Task: estimate the r²SCAN+rVV10 result for Mg2Al2Te2S3 (P-3m1).
Answer: V/N 24.0 Å^3/atom

Task: estimate the r²SCAN+rVV10 result for Cl3Cs8I3S (R-3m, rhombohedral).
Answer: V/N 51.7 Å^3/atom